{"compound": "hafnium nitride bromide", "space_group": "No. 59", "system": "at a pressure of 8 GPa", "method": "optB88-vdW", "calculated smallest direct gap [eV]": 2.290}
{"compound": "ordered GaSe0.75S0.25", "space_group": "No. 187", "method": "PBE+D3(BJ)", "formation energy [eV per atom]": -0.59}
{"compound": "Co5CuSn2", "space_group": "No. 25", "method": "PBEsol", "lattice constant a [Å]": 4.202, "lattice constant b [Å]": 5.294, "lattice constant c [Å]": 4.519, "density [g/cm³]": 9.838, "mean distance to the nearest neighbour [Å]": 2.504}
{"compound": "TaMnB2", "space_group": "No. 38", "system": "in the unit cell of VMnB2", "method": "PBEsol", "calculated band gap [eV]": 0.00}
{"compound": "ordered Al0.5In0.5N", "space_group": "No. 123", "method": "PBE", "elastic constant C33 [GPa]": 306.2, "elastic constant C44 [GPa]": 169.2, "Poisson's ratio (Hill average)": 0.234, "longitudinal speed of sound in a polycrystal [km/s]": 7.550, "transverse speed of sound in a polycrystal [km/s]": 4.452, "elastic Debye temperature [K]": 659.8}
{"compound": "Ge5Si", "space_group": "No. 156", "method": "r2SCAN+SOC", "calculated band gap [eV]": 0.55}
{"compound": "Cs2AgLaCl6", "space_group": "No. 225", "system": "in the unit cell of Cs2AgAuCl6", "method": "PBEsol", "calculated smallest direct gap [eV]": 3.547}
{"compound": "Bi2Sb4Te9", "space_group": "P-3m1", "system": "-1.5% biaxial strain in the (0001) plane", "method": "PBE+D3(BJ)", "volume [Å³ per atom]": 31.5}
{"compound": "Sc4BN5", "space_group": "No. 12", "method": "PET-MAD-S 1.6 (machine-learned potential)", "lowest optical phonon at the zone centre (negative if imaginary) [cm⁻¹]": -610.6}
{"compound": "HfZr", "space_group": "P-6m2", "system": "at 3 GPa", "method": "PBE", "volume [Å³ per atom]": 22.3}
{"compound": "rocksalt scandium(III) nitride", "system": "under uniaxial strain of -3.6% in the [110] direction, other dimensions fixed", "method": "PBEsol", "mean distance to the nearest neighbour [Å]": 2.193, "shortest distance from Sc to its first shell of neighbours [Å]": 2.193, "longest distance from Sc to its first shell of neighbours [Å]": 2.233}
{"compound": "chalcopyrite AgAlSe2", "space_group": "I-42d", "system": "-3% biaxial strain in the (100) plane", "method": "PBE+D3(BJ)", "calculated band gap [eV]": 1.15, "measured": "unstrained AgAlSe2 (chalcopyrite, I-42d): band gap = 2.55 eV"}